DFT results

| Crystal | Symmetry | Case | Theory | Remark | Result | experimental value |
|---|---|---|---|---|---|---|
| BaYB2O6 | R-3 | - | DFT (PBEsol) | - | min. optical phonon freq. at Γ (imag. as negative) 41.86 cm⁻¹ | - |
| Mg1 Ru4 Zr1 | F4̄3m, no. 216 | +3% (001) biaxial strain | DFT-LDA | - | volume per atom 16 A^3/atom | - |
| C2 In2 Ti1 Zr3 | P3m1, no. 156 | - | PET-MAD-S 1.6 (machine-learned potential) | - | enthalpy of formation -0.8 eV/atom | - |
| Au2 Cs3 P2 Rb1 | Pm, no. 6 | - | PBEsol+U | - | volume per atom 33 A^3/atom | - |
| rock-salt indium nitride | Fm3̄m, no. 225 | - | HSE06 hybrid DFT | - | unit-cell parameter a 4.639 Å; density 8.574 g/cc; mean distance to the closest neighbouring atom 2.319 Å; smallest first-neighbour distance of nitrogen 2.319 Å; maximum distance from N to its first-shell neighbors 2.319 Å | InN (wurtzite, P63mc): density 6.78 g/cm³ |
| ZrTiSi | Fmmm | - | DFT (PBEsol) | - | bulk modulus B 135 GPa | - |
| Bi1 La1 O2 S1 | I4mm, no. 107 | - | B3PW91 | - | computed E_gap 3.1 eV | - |
| In1 La1 Se2 | R3̄m, no. 166 | - | DFT-LDA | doubtful: it includes the strain energy of another functional's geometry | enthalpy of formation -1.3 eV/atom | - |